{"compound": "bixbyite In₂O₃", "space_group": "Ia3̄, cubic", "system": "defect pair of a Mo-on-In substitution and a C-on-O substitution, charge +1, on the In site with 6 O at 2.13 to 2.23 Å, atom: Mo with 1 C at 1.78 Å and 5 O at 1.95 to 2.43 Å, part of the defect", "method": "r2SCAN", "ground-state Bader charge of Mo [e]": 2.26}
{"compound": "the gas-phase ligand exchange InCl3 + GeH4 → InHCl2 + GeH3Cl", "method": "CCSD(T)//ωB97X-D3(BJ)", "remark": "not checked against measurements", "reaction enthalpy ΔHr (298 K) [kJ/mol]": 28.4}
{"compound": "uncoated GaN(101̄0) substrate", "system": "ordered monolayer of the phosphonic acid C6H2F5O3P (R-PO(OH)2 → RPO3H* + H*, R = pentafluorophenyl, H* on a surface anion), 3.04 molecules per nm², 1 per cell", "method": "BEEF-vdW on rev-vdW-DF2 geometries", "remark": "this kind of calculation missed its lab check; such changes were mostly too negative; protons moved, so the layer isn't quite the equation's product", "work function change upon coating (vacuum level shift, no band bending) [eV]": 2.16}
{"compound": "the gas-phase abstraction Zn(C2H5)2 + Cl → Zn(CH3CH)(C2H5) + HCl", "method": "collision theory for hard spheres 5 Å across", "remark": "not checked against measurements; no saddle was found, and the real rate may be far lower; the pair may be trapped as a complex", "log10 of an upper limit on the rate constant (cm³ molecule⁻¹ s⁻¹) at 100 °C in the high-pressure limit": -9.4, "log10 of an upper limit on the rate constant (cm³ molecule⁻¹ s⁻¹) at 200 °C in the high-pressure limit": -9.3, "log10 of an upper limit on the rate constant (cm³ molecule⁻¹ s⁻¹) at 300 °C in the high-pressure limit": -9.3, "log10 of an upper limit on the rate constant (cm³ molecule⁻¹ s⁻¹) at 400 °C in the high-pressure limit": -9.2}
{"compound": "the second intermediate in the aqueous cleavage of the Zr-O bond of ZrF3-OZr(OH)3 (a cluster model of ZrO2) by HF", "system": "3 further explicit waters, etchant at 1 mol/L, a path on which the metal first binds the new group; at this point: with the bond whole and a new group other than water on the metal", "method": "ωB97M-V/SMD//B3LYP-D4", "WBI of the Zr–O bond to the leaving group": 0.48, "intrinsic atomic orbital partial charge on the central zirconium atom [e]": 1.89, "leaving O atom charge (IAO) [e]": -0.83}
{"compound": "the reaction Cu(hfac)(cod)* → Cu(cyclo[CCH2CH2CHCHCH2CH2CH])(hfac)* + H* on Al-terminated θ-CuAl2(001) precovered with 15.9 Al per nm²", "system": "1.83 nm² cell, cod: 1,5-cyclooctadiene, hfac: hexafluoroacetylacetonate", "method": "RPBE//rev-vdW-DF2", "remark": "the surface itself rearranges; the clean surface was searched harder than the layer; it binds differently on the clean surface", "ETS(covered) − ETS(clean), both relative to the gas phase [eV]": 0.32}
{"compound": "non-crystalline In-Zn oxide of metal composition In:Zn = 5:1", "system": "O atom (bonded to 2 In and 2 Zn; 2.97 Å from the defect) at an O vacancy holding one H (charge -1; as H on metal; the missing O was bonded to 3 In; nearest metals In at 1.7 Å, In at 2.0 Å, In at 2.3 Å, In at 2.9 Å and Zn at 3.4 Å)", "method": "LAK on r²SCAN geometries", "remark": "such values missed their lab check; a learned potential made the glass; the structure isn't a minimum in HSE06; it may ionize in a larger cell; metals trap two of the electrons, and in HSE06 such forms are almost never as stable as charge +1", "electric quadrupole coupling constant C_Q of the O-17 nucleus [MHz]": 2.18}
{"compound": "β-Ga2O3", "space_group": "C2/m", "system": "Be on Ga's site next to Mg on Ga's site, charge -1, spin 1/2, on the Ga site with 4 O at a mean 1.84 Å and the Ga site with 6 O at a mean 2.00 Å, about C1 symmetry, nucleus: Ga with 4 O at 1.83 to 1.86 Å, 3.36 Å from the atom with the most spin", "method": "HSE06", "remark": "the isotropic part lacks core polarization", "gallium-69 hyperfine parameter along the principal axis of weakest coupling [MHz]": -9.08, "middle principal value of A(⁶⁹Ga) by magnitude [MHz]": -10.4, "largest-magnitude principal value of the ⁶⁹Ga hyperfine tensor [MHz]": -10.5}